Calculated properties

formula, space group, case, method, remark, result
Zr2Ti3N5, Immm, "neutral B interstitial, 50-atom cell", HSE06, -, density of states within about 0.4 eV of the Fermi level 0.306 states/eV per atom
ZrTi2C3, I4/mmm, "(110) surface, 6.7 Å film", HSE06, -, theoretical band gap 0.00 eV
rhombohedral CuGaSi2O6, "R3, No. 146", -, LAK, -, electron effective mass 0.38 m_e
orthorhombic Hf4MoIr3, "Fmmm, No. 69", -, r2SCAN, "doubtful: the k-mesh, or the interpolation on it, may be too coarse", lattice constant a 6.592 Å; lattice constant b 6.552 Å
tetragonal Ba3In2O4S2, "I4/mmm, No. 139", "neutral O vacancy defect, 33-atom supercell, referenced to the pure elements", HSE06, doubtful: it includes the strain energy of another functional's geometry, formation energy 3.05 eV
WMo2Se3Te3, -, "neutral Te-on-Se antisite defect (next to 3 Mo) in a sheet, calculated in a cell of 27 atoms", LDA, doubtful, electron affinity 3.83 eV
tetragonal In4GaNAs4, "I-4, No. 82", "neutral In-on-As antisite defect, 30-atom supercell, referenced to the pure elements", r2SCAN, -, formation energy 2.48 eV
La4Y4Bi3Sb, I4mm, -, r2SCAN, -, theoretical band gap 0.00 eV